{"formula": "Σ51 (117)[1-10] symmetric tilt grain boundary in fcc Cu", "case": "T = 0 K, tension along the boundary normal with fixed in-plane cell, bicrystal of 48 sites, 2.5 Å wide at its narrowest, 12 Å boundary separation", "xc": "RPBE", "remark": "not checked against measurements", "fractional change in ideal strength under tension relative to the perfect lattice pulled identically in its smallest cell [%]": -32.1}